Calculated properties

Within PET-OMAD-S (machine-learned potential), Ta<sub>6</sub>VMo<sub>5</sub>C<sub>2</sub>N<sub>6</sub> (space group Cm, No. 8) (close pair) is found to have a pair interaction energy (negative = attractive) of -0.796 eV.